Simulation summary

[RPBE//r2SCAN+rVV10] alpha-cristobalite SiO2 (101) surface, single silanol coverage 4.9 /nm², reaction O-Co(C5H5)* + HCOOH → O-Co(O2CH)* + CpH (co-reactant's ligand exchange; following O-H* + CoCp2 → O-Co(C5H5)* + CpH; the grafted Co is bonded to one O and one OH of the surface), 1.63 nm² cell (remark: not checked against measurements; the reference surface isn't in its lowest form): desorption energy of the gaseous product = -0.16 eV
[rev-vdW-DF2//r2SCAN+rVV10] β-Si3N4(0001) with surface densities of 6.0 NH2/nm² and 6.0 NH/nm², etch step (*N)2(*NH)SiF + HF(g) + NH3(g) → (*N)(*NH)SiF2 + *NH + NH3(g) (HF breaking the Si-N back bond (to *N), with NH3 as the proton's relay), 1.50 nm² cell (remark: not checked against measurements; a better way to the gas may need less): product desorption energy = 0.21 eV